At the r²SCAN level, a regular Si-Si bond with added NH near the interface of SiO2 on Si(001) (model 2) (1.9 Å into the Si from interface 1) (remark: one site in one model; shallow levels aren't counted; a lower structure may be missing) shows a stable charge across the gap of Si of 0.00 e.